Calculated properties

AlMg2La3 (P4/mmm, No. 123) / r²SCAN / electric field gradient Vzz at Mg: 0.33 ×10²¹ V/m² / EFG asymmetry parameter η at the Mg site: 0.00 / Mg quadrupolar coupling constant CQ (absolute value): 1.60 MHz / frequency of the uppermost Mg NQR line: 0.479 MHz / electric field gradient Vzz at Al: -1.48 ×10²¹ V/m² / EFG asymmetry parameter η at the Al site: 0.00
K3ErSi3O10H2 (Pnma, No. 62) / r²SCAN / elastic constant C11: 153 GPa / elastic constant C12: 34.8 GPa / elastic constant C13: 33.7 GPa / elastic constant C22: 69.0 GPa / elastic constant C23: 25.1 GPa / elastic constant C33: 130 GPa
Co2Hf5Te2 (Cmcm, No. 63) / r²SCAN / net spin moment: 0.0 μB/atom
Ca3Ag3Al8 (Immm) / r²SCAN / ε2 at 3 eV excluding the intraband (Drude) term: 17 / ε2 at 5 eV excluding the intraband (Drude) term: 4.4
Ti9Ta4Al11 (Cmmm) / r²SCAN / electron occupation of the 3d subshell per titanium atom: 3.0 / occupied Ti 3d band centre relative to EF: -1.51 eV / electron occupation of the 5d subshell per tantalum atom: 4.2 / occupied Ta 5d band centre relative to EF: -2.18 eV / electron occupation of the 3p subshell per aluminum atom: 2.4 / occupied Al 3p band centre relative to EF: -3.21 eV
Cu3Au3Zn2 (Immm) / r²SCAN / ⟨ε2^inter⟩ (800–2500 nm): 50
MgCoZn12 (C2/m) / r²SCAN / N(EF): 0.24 per eV per atom
AlMn6Si (P4/mmm, No. 123) / r²SCAN / plasma energy ħω_p: 3.46 eV / Fermi velocity vF (rms): 3.67 ×10⁵ m/s / ρ·λ: 15.7 ×10⁻¹⁶ Ω m² / minimum plasma energy ħω_p: 1.78 eV / ωp,max: 4.05 eV / ρλ product along the best axis: 11.6 ×10⁻¹⁶ Ω m²
ZrEuS3 (Pnma, No. 62) / r²SCAN / Zr quadrupolar coupling constant CQ (absolute value): 11.0 MHz / frequency of the uppermost Zr NQR line: 3.06 MHz
Cs5AsSe4Cl2 (Amm2, No. 38) / r2SCAN+rVV10 / enthalpy of formation: -1.4 eV per atom
TlRb2SbF6 (R3, No. 146) / r²SCAN / CBM effective mass: 0.83 m_e
BiAu2SrSb (P21/m, No. 11) / r2SCAN+rVV10 / reflectance at 450 nm: 49 % / reflectance at 550 nm: 48 % / reflectance at 633 nm: 48 % / reflectance at 650 nm: 49 %